Simulation summary

GAM run on Ti4TaN4 in I4/m, (100) surface, 6.6 Å film finished: D(E) averaged from about 0.2 eV below to about 0.2 eV above EF = 0.520 states/eV per atom
rev-vdW-DF2 run on RuWO5 in Pmma, (100) surface plane, 3.8 Å thick layer (remark: doubtful) finished: D(E) averaged from about 0.2 eV below to about 0.2 eV above EF = 0.515 states/eV per atom
rev-vdW-DF2 run on ordered Hf0.5Zr1.5N in Amm2, (010) surface plane, 15.2 Å thick layer finished: D(E) averaged from about 0.2 eV below to about 0.2 eV above EF = 0.669 states/eV per atom
r2SCAN run on La2AsTe in P4/mmm, (110) surface plane, 9.4 Å thick layer (remark: doubtful) finished: D(E) averaged from about 0.2 eV below to about 0.2 eV above EF = 0.326 states/eV per atom
HISS run on LaRhGa3 in I4mm, (100) surface, 6.4 Å film finished: D(E) averaged from about 0.2 eV below to about 0.2 eV above EF = 0.529 states/eV per atom
PBEsol run on Ti2NiZn5 in I4/mmm, (100) surface plane, 7.7 Å thick layer finished: D(E) averaged from about 0.2 eV below to about 0.2 eV above EF = 0.743 states/eV per atom, degree of spin polarisation around EF = -2.67 %, maximum local spin moment = 0.894 μ_B
TM run on Hf2Au3 in P4/nmm finished: D(E) averaged from about 0.2 eV below to about 0.2 eV above EF = 0.360 states/eV per atom
r2SCAN+SOC run on Au2Ga2Sb in P63/mmc, (0001) surface plane, 12.8 Å thick layer finished: D(E) averaged from about 0.2 eV below to about 0.2 eV above EF = 0.320 states/eV per atom